{"formula": "ruthenium nickel germanide RuNiGe4", "sg": "Fmmm", "case": "V_Ru× center, 24 atoms per supercell", "xc": "DFT-PBEsol", "electronic density of states near the Fermi level (within about 0.4 eV) [states/eV per atom]": 0.423}
{"formula": "thallium ytterbium sulfide TlYbS2", "sg": "R-3m", "case": "H_i× center, 28 atoms per supercell", "xc": "DFT-PBEsol", "electronic density of states near the Fermi level (within about 0.4 eV) [states/eV per atom]": 0.387}
{"formula": "MgGa2 intermetallic", "sg": "Fd-3m", "case": "V_Mg× center, 48 atoms per supercell", "xc": "BLYP", "remark": "doubtful", "electronic density of states near the Fermi level (within about 0.4 eV) [states/eV per atom]": 0.448}
{"formula": "magnesium cobalt nickel carbide MgCoNi2C", "sg": "P4/mmm", "case": "Mg_Co× center, 30 atoms per supercell", "xc": "DFT-PBEsol", "electronic density of states near the Fermi level (within about 0.4 eV) [states/eV per atom]": 0.632}